Within transition-state theory on rev-vdW-DF2//r2SCAN+rVV10, the reaction [C2H3O2]* + Ru(EtCp)(NC4H4) → EtCp* + [C2H3O2]Ru(NC4H4) (Ru(EtCp)(NC4H4) = (ethylcyclopentadienyl)(pyrrolyl)ruthenium) at a full inhibitor layer of acetic acid (bound by AcOH + OH* → C2H3O2* + H2O; 3.4 per nm²) on amorphous SiO2 with 4.1 OH/nm² (cell footprint 1.45 nm², gas pressure set to 10 Pa) (remark: not checked against measurements; a higher saddle may lie on the way; from a constrained structure, not a true saddle; one patch of a glass that a learned potential made; the by-product is still bonded; the slab has a lower form; with estimated vibrations) is found to have a log10 of the net rate per site in s⁻¹, ignoring competing reactions (150 °C) of -27.3, a log10 of the net rate per site in s⁻¹, ignoring competing reactions (250 °C) of -22.3 and a log10 of the net rate per site in s⁻¹, ignoring competing reactions (350 °C) of -19.1.
The reaction HfCp2Cl2 → HfC10H10Cl* + Cl* (HfCp2Cl2 = dichlorobis(cyclopentadienyl)hafnium) on amorphous Ta2O5 with 4.7 OH/nm² (cell footprint 1.27 nm², gas pressure set to 10 Pa) was studied in transition-state theory on HSE06-D3(BJ)//r2SCAN+rVV10 (remark: r2SCAN+rVV10 missed its lab check on sticking probabilities; one patch of a glass that a learned potential made; other bonds change too; the product can fall back, so it assumes a further step that takes 1 s; the slab has a lower form; with estimated vibrations), where its log10 of the net rate per site in s⁻¹, ignoring competing reactions (150 °C) equals 1.6, its log10 of the net rate per site in s⁻¹, ignoring competing reactions (250 °C) equals 1.3, its log10 of the net rate per site in s⁻¹, ignoring competing reactions (350 °C) equals 0.0 and its log10 of the net rate per site in s⁻¹, ignoring competing reactions (450 °C) equals -2.0.
Within transition-state theory on r2SCAN+rVV10, the reaction Si2Cl6 → Si2Cl6* (between the inhibitors) at a full inhibitor layer of (dimethylamino)trimethylsilane (bound by SiMe3(NMe2) → SiC5H14N* + ½ H2; 2.0 per nm²) on bare W(110) (1.48 nm² cell, gas at 10 Pa) (remark: not checked against measurements; from a constrained structure, not a true saddle; other bonds change too; the inhibitors move aside, over an unknown barrier; the top may be a constrained point on the way into the layer; with estimated vibrations) is found to have a log10 of the net rate per site in s⁻¹, ignoring competing reactions (250 °C) of -9.4, a log10 of the net rate per site in s⁻¹, ignoring competing reactions (400 °C) of -7.5 and a log10 of the net rate per site in s⁻¹, ignoring competing reactions (550 °C) of -6.3.
The reaction N-H* + Si2H6 → N-SiH2(SiH3)* + H2 on amorphous Si3N4 with surface densities of 4.3 NH2 and 4.3 NH per nm² (cell footprint 1.16 nm², gas pressure set to 10 Pa) was studied in transition-state theory on r2SCAN+rVV10 (remark: this method missed its lab check on sticking probabilities; a lower path may exist; its edge-sharing tetrahedra may be unusually reactive; one patch of a glass that a learned potential made; the slab has a lower form), where its log10 of the net rate per site in s⁻¹, ignoring competing reactions (150 °C) equals -9.9, its log10 of the net rate per site in s⁻¹, ignoring competing reactions (250 °C) equals -8.1, its log10 of the net rate per site in s⁻¹, ignoring competing reactions (350 °C) equals -6.8 and its log10 of the net rate per site in s⁻¹, ignoring competing reactions (450 °C) equals -5.8.